Simulation summary

| compound | symmetry | functional | result |
|---|---|---|---|
| Cu2InCrS4 | Cm | r2SCAN meta-GGA | volume per atom 17.9 Å³ per atom |
| NaLiTe2O6 | R3 | G0W0 with spin-orbit coupling | calculated energy gap 2.84 eV |